DFT results

Formula & Space group & Theory & G0W0-BSE energy of the first direct exciton [eV] & Computed binding energy of the exciton associated with the optical gap [eV] \\
\hline
Zn₂Ti₃O₈ & #186 & G0W0 with the Bethe-Salpeter equation (from r2SCAN) & 3.85 & 0.66 \\